Compound; Symmetry; Case; Method; Remark; Result
RbKCu2C4; P-4m2; superlattice period 1 + 1; LDA; doubtful: it relaxed to a cell whose proportions differ from the given one's by over 8%; "relative permittivity ε_r (electronic contribution, averaged over directions) 4.286; E_onset (α = 10 μm⁻¹) 2.096 eV; reflectivity R(λ = 589 nm) 24.91 %; n(589 nm) 2.900; extinction coefficient at 589 nm 0.490; n(193 nm) 1.591"
BaLaNO; R3m; -; LC-ωPBE; -; computed band gap 6.92 eV